According to DFT (r2SCAN), the (11-20) surface of rhombohedral Al1 Mg15 Se8 Te8 in R3m has a surface energy of 0.4 J/m². At the r2SCAN+U level, monoclinic Fe5 Mg1 O9 in P21/c shows a density of 4.91 g/cm³ and an energy above competing phases of 47 meV/atom. At the DFT (r2SCAN) level, monoclinic Gd1 O12 Sc2 Y2 Zr1 in Cm shows a formation energy of -3.2 eV per atom. According to DFT (r2SCAN), Ca2Ag17 in R-3m has a density of 8.57 g/cm³, an energy above competing phases of 18 meV/atom, a cohesive energy of 2.87 eV/atom and a states at Fermi level of 0.27 per eV per atom. According to hybrid DFT (HSE06), triclinic F7 Ge1 In1 in P-1 has a calculated least direct gap of 5.78 eV and a calculated band gap with spin-orbit coupling of 5.75 eV. According to DFT (r2SCAN), the (112) surface of tetragonal Al1 Mn1 Pt2 in I4/mmm has a work function of 4.8 eV. According to DFT (r2SCAN), trigonal Ir1 N1 Na2 in P-3m1 (elements: metals) has an energy of the cheapest swap of two unlike atoms of 4.15 eV. At the GW (G0W0@r2SCAN) level, triclinic Ca4 F4 O8 W1 Y2 in P-1 (start: r²SCAN) shows a calculated band gap of 5.8 eV.